amorphous HfO2 with 6.7 OH per nm², reaction O-H* + Hf(NMe2)4 → O-Hf(NMe2)3* + HNMe2 (Hf(NMe2)4 = tetrakis(dimethylamido)hafnium) at a full inhibitor layer of octylphosphonic acid (bound by OctPO3H2 + OH* → PC8H17O3* + H* + H2O; 5.0 per nm²), less one molecule per cell,, 1.19 nm² cell, gas at 10 Pa
functional: transition-state theory on ωB97M-V//r2SCAN+rVV10
remark: not checked against measurements; from a constrained structure, not a true saddle; one patch of a glass that a learned potential made; the reference layer relaxed to a lower form; with estimated vibrations
log10 of the rate constant of the reaction from the adsorbed state in s⁻¹ (250 °C): -40.8